DFT results

1. a shorted capacitor of tetragonal (P4mm) PbTiO3 (001) between Ir-ended IrAl(001) electrodes, 16 cation planes thick, ending in TiO2 below and PbO above, CsCl-type IrAl strained to fit the film, abrupt single-domain model, polarized away from the top interface: RPBE on r²SCAN+rVV10 geometries (remark: not checked against measurements; the electrode is strained by up to 8.3%; carriers spilled into the film in r2SCAN+rVV10, so barriers and fields reflect a pinned band edge, not the interface) electric field in the film perpendicular to the interfaces (positive in the polarisation direction) -2.6 MV/cm
2. redox pair [Mo(OH)3(H2O)3]⁺/[Mo(OH)3(H2O)3]⁰ (aqueous, n = 1): ωB97M-V/SMD//B3LYP-D4 with 12 explicit outer waters (remark: the method's mean absolute error on like measurements is 0.19 V) standard reduction potential E° versus the standard hydrogen electrode -0.40 V
3. S at the asymmetric 52.2° grain boundary (3 -4 0)/(2 -11 10) (Σ75) in bcc Mo, lowest arrangement found, 5.37 solute atoms per nm²: PBEsol (remark: not checked against measurements; the solute changed the boundary's structure; a lower structure may exist) E_seg relative to the most stable site in bulk Mo, averaged per solute atom (negative if bound) -2.35 eV
4. polar orthorhombic Hf0.5Zr0.5O2 (space group 29) with cation-site Sr at 6.25% and compensating O vacancies on 3.12% of the O sublattice, (111) growth plane, 0% biaxial strain, disorder represented by a single quasi-random Hf15Zr15Sr2O62 supercell: HSE06 on r²SCAN+rVV10 geometries (remark: not checked against measurements) computed band gap (counting any defect levels) 5.12 eV
5. gaseous CdF2, name: cadmium difluoride: ωB97X-D3(BJ) zero-point vibrational energy (ZPVE) 0.090 eV
6. reduced-density amorphous InGaZnO4 (ρ = 5.24 g cm⁻³), Ga atom (with a share of the trapped electrons; neighbours O at 1.81 and 1.94 Å; H at 1.82 Å; nearest metal In at 2.61 Å; 1.72 Å from the defect) at an O vacancy holding one H (charge -1; as H on metal; the missing O was bonded to 2 Ga and 1 Zn; nearest metals Ga at 1.7 Å, Ga at 1.8 Å, Zn at 3.1 Å, Zn at 3.3 Å and In at 3.4 Å): r2SCAN (remark: such values missed their lab check; a learned potential made the glass; metals trap two of the electrons, and in HSE06 such forms are almost never as stable as charge +1) ⁷¹Ga NMR quadrupolar coupling parameter C_Q -32.9 MHz, asymmetry ηQ of the quadrupole coupling tensor 0.82
7. a-HfO2 slab with 6.7 surface OH per nm², butyltrihydroxysilane adsorbed, A = 1.19 nm² per cell: r²SCAN+rVV10 (remark: one patch of a glass that a learned potential made) dipole moment change per cell upon adsorption (positive end outward = positive) 0.17 e Å, adsorption-energy ZPE correction 0.08 eV, ΔS_ads^harm at 250 °C, 1 bar -238 J/(mol K)
8. an O vacancy near the interface of HfO2/SiO2 on Si(001), 2.7 Å into the amorphous HfO2 from interface 2, the first interface of SiO2 with HfO2, at a site bonded to 3 Hf: HISS (remark: one site in one model; a lower structure may be missing; the same calculation in HSE06 missed its lab check) disproportionation energy U_eff for 2 D^q → D^(q+1) + D^(q−1), q = +1 0.10 eV
9. W2CoB2 in Immm, relaxed using the r2SCAN functional, a the shortest axis and c the longest: r²SCAN + Boltzmann transport with a constant mean free path (remark: not checked against measurements) orbital MR (B ⊥ I, Bλ = 100 T nm, three-axis average) 1.2 %, orbital MR (B ⊥ I, Bλ = 1000 T nm, three-axis average) 35 %, orbital LMR at B × MFP = 100 T nm (mean of three axes) 0.44 %, orbital LMR at B × MFP = 1000 T nm (mean of three axes) 14 %
10. O interstitial in 1:2:1 (In:Ga:Zn) amorphous In-Ga-Zn oxide, per-site values, averaged: HSE06 (relaxed in HSE06) (remark: a learned potential made the glass; not checked against measurements, and a related check on crystals missed) effective correlation energy U -0.97 eV
11. Si in Fd-3m, ordered alloy with Ge on 1 of 32 Si sites, neutral Si31Ge cell of symmetry I-43m, in shear on (111) along [11-2], other stresses relaxed: r2SCAN strain energy at 35% shear strain 294.7 meV atom⁻¹, strain energy at 38.5% shear strain 337.2 meV atom⁻¹, strain energy at 42% shear strain 379.5 meV atom⁻¹
12. Cl at the coincidence boundary between Mo (110) and TiN (001), 1 solute per 0.84 nm², 12:10 surface unit cell match, twist angle 26.2°, TiN strain -1.9% and -4.1%: r2SCAN (remark: not checked against measurements; an idealized interface, with no sites tried inside the TiN; the fracture surfaces are metastable) ΔE_seg^s, bulk Mo substitutional site → Mo fracture surface (negative if segregation is favored) -6.70 eV
13. 2H-WS2 in P63/mmc, Br on S's site: HSE06 shortest Br–W separation, defect charge 0 2.59 Å, displacement of Br from the lattice site in charge state 0 0.33 Å
14. La/Ta co-doped tetragonal Hf0.5Zr0.5O2 (P42/nmc) with 6.25% La and 6.25% Ta on the cation sites, unstressed, disorder represented by a single Hf14Zr14La2Ta2O64 quasirandom cell: PBEsol (remark: not checked against measurements) average high-frequency dielectric constant ε∞ 5.39
15. Nb in Im-3m, Zn migration by the vacancy mechanism, path: the lowest for long-range travel, on Nb's site, paired with a vacancy of Nb: PBEsol (remark: an unconfirmed saddle; this method missed its lab check) lowest eigenvalue of the saddle-point elastic dipole tensor relative to the orientation-averaged ground state (positive for lattice expansion) -0.9 eV, intermediate principal value of the saddle-point elastic dipole tensor relative to the orientation-averaged ground state (positive = expansive) 3.9 eV, highest principal value of the activation elastic dipole tensor (saddle point minus orientation-averaged ground state, positive for expansion) 3.9 eV
16. a-SiO2 slab with 4.1 surface OH per nm², reaction O-[C2H6ClSi]* + MoCl5 → O-MoCl4* + [C2H6ClSi]Cl at a full inhibitor layer of dichlorodimethylsilane (bound by SiMe2Cl2 + H* → SiC2H6Cl* + HCl; 2.8 per nm²), less one molecule per cell,, 1.45 nm² surface unit cell, gas-phase pressure of 10 Pa: transition-state theory on HSE06-D3(BJ)//r²SCAN+rVV10 (remark: not checked against measurements; from a constrained structure, not a true saddle; one patch of a glass that a learned potential made; the slab has a lower form; the true top may be higher; with estimated vibrations) log10 of the rate constant from the adsorbed state in s⁻¹ at 400 °C 2.3